Calculated properties

Within DFT-PBEsol, B20 cobalt monosilicide is found to have a lowest optical phonon at the zone centre (negative if imaginary) of 203.7 cm⁻¹.

HfMoCo$_2$Si$_2$ (Pmn2$_1$) was studied in MACE-MPA-0 (machine-learned potential), where its lowest optical phonon at the zone centre (negative if imaginary) equals 101.0 cm⁻¹.

γ-phosphorus(V) nitride (+2.4% (001) biaxial strain) was studied in DFT-PBEsol, where its lowest optical phonon at the zone centre (negative if imaginary) equals 235.8 cm⁻¹, its mean electronic relative permittivity equals 5.417 and its long-wavelength refractive index (mean over directions) equals 2.327.

Within PET-OMat-S (machine-learned potential), MgFeO$_2$ (P4/mmm) is found to have a lowest optical phonon at the zone centre (negative if imaginary) of -247.3 cm⁻¹.

Ba$_2$TiNbO$_6$ (P4/mmm) (under 5 GPa pressure) was studied in DFT-PBEsol, where its lowest optical phonon at the zone centre (negative if imaginary) equals 104.2 cm⁻¹.

Within GFN1-xTB (tight binding), ZrMoS$_4$ (P-6m2) (-2.4% biaxial strain parallel to (0001), zero out-of-plane strain) (remark: doubtful: it relaxed to a cell whose proportions differ from the given one's by over 8%) is found to have a lowest optical phonon at the zone centre (negative if imaginary) of 24.61 cm⁻¹.

Within PET-OMAD-S+D3(BJ) (machine-learned potential), ordered Sc$_{0.5}$In$_{0.5}$N (R-3m) is found to have a lowest optical phonon at the zone centre (negative if imaginary) of 157.9 cm⁻¹.

Within DFT-PBEsol, ThS2 (Pnma) (on the lattice of ThSe2) is found to have a lowest optical phonon at the zone centre (negative if imaginary) of 20.11 cm⁻¹.

Within PET-MAD-S 1.6 (machine-learned potential), ZnSiPSb (R3m) is found to have a lowest optical phonon at the zone centre (negative if imaginary) of 65.14 cm⁻¹.

PtLiSi (F-43m) was studied in DFT-r2SCAN, where its lowest optical phonon at the zone centre (negative if imaginary) equals 252.4 cm⁻¹.

Within DFT-PBEsol, Li$_2$AgAl (F-43m) is found to have a lowest optical phonon at the zone centre (negative if imaginary) of 182.7 cm⁻¹.

Within PET-OMat-S (machine-learned potential), Pt2Pd3Ge2Sn3 (P3m1) is found to have a lowest optical phonon at the zone centre (negative if imaginary) of 34.61 cm⁻¹.

Within DFT-PBEsol, aluminium nitride is found to have a lowest optical phonon at the zone centre (negative if imaginary) of 235.7 cm⁻¹, a mean electronic relative permittivity of 4.531, a long-wavelength refractive index (mean over directions) of 2.129 and a birefringence (extraordinary less ordinary index) of 0.054. In experiments on it, the electronic permittivity is 4.6 and the refractive index is 2.2.

Within PET-MAD-S 1.6 (machine-learned potential), an ultrathin sheet of SnSSe (both in-plane lattice constants changed by +1.6%) is found to have a lowest optical phonon at the zone centre (negative if imaginary) of 131.7 cm⁻¹.

Within DFT-PBE, wurtzite InSb (P63mc) (+3.6% uniaxial strain along [11-20], other dimensions held) is found to have a lowest optical phonon at the zone centre (negative if imaginary) of 30.49 cm⁻¹.

Within DFT (LDA), ZrO2 (P42/nmc) is found to have a lowest optical phonon at the zone centre (negative if imaginary) of 143.4 cm⁻¹, a mean electronic relative permittivity of 5.595, a long-wavelength refractive index (mean over directions) of 2.365 and a birefringence (extraordinary less ordinary index) of -0.110. Experiment gives ZrO2 (P42/nmc) an electronic permittivity of 4.9 (tetragonal, average over directions). Experiment gives ZrO2 (phase not stated) a size of the birefringence of 0.07. Experiment gives ZrO2 (tetragonal, P42/nmc) a refractive index of 2.05 (film, visible region, approximate).

Pb2SSe (Pmmn) (at 1.5 GPa) was studied in rVV10, where its lowest optical phonon at the zone centre (negative if imaginary) equals 26.87 cm⁻¹.

Within DFT (LDA), Rb2PdTe2 (Immm) (-1.5% biaxial strain in the (001) plane) is found to have a lowest optical phonon at the zone centre (negative if imaginary) of 42.83 cm⁻¹.

Na$_2$SnPbI$_6$ (P4/mmm) was studied in PET-OMAD-S (machine-learned potential), where its lowest optical phonon at the zone centre (negative if imaginary) equals -85.12 cm⁻¹.

Within PBE+D3, a sheet of Al2BN3 (-1% biaxial strain in its plane) is found to have a lowest optical phonon at the zone centre (negative if imaginary) of 163.8 cm⁻¹.

Within MACE-MPA-0 (machine-learned potential), ordered MoHf$_{0.5}$Ti$_{0.5}$O$_4$ (Immm) is found to have a lowest optical phonon at the zone centre (negative if imaginary) of -121.2 cm⁻¹.

GaAlNP (P3m1) was studied in DFT-r2SCAN, where its lowest optical phonon at the zone centre (negative if imaginary) equals 79.31 cm⁻¹.

Within PET-OMat-S (machine-learned potential), thiospinel zinc thiochromite (uniaxial strain ∥ [001]: -1.5%) is found to have a lowest optical phonon at the zone centre (negative if imaginary) of 120.0 cm⁻¹.

rocksalt scandium monosulphide (Fm-3m) (+1.5% (110) biaxial strain) was studied in BLYP, where its lowest optical phonon at the zone centre (negative if imaginary) equals 239.2 cm⁻¹.